Calculated properties

* 312 MAX phase Ti3GeC2: vdW-DF-cx volume per atom 12 A^3/atom
* molybdenum boron carbide (Mo2BC) (#63): revPBE compression modulus 309 GPa